DFT results

With LDA, we obtain for SnSi<sub>3</sub>C<sub>2</sub>Ge<sub>2</sub> [P3m1] a density of states within about 0.4 eV of the Fermi level of 0.131 states/eV per atom.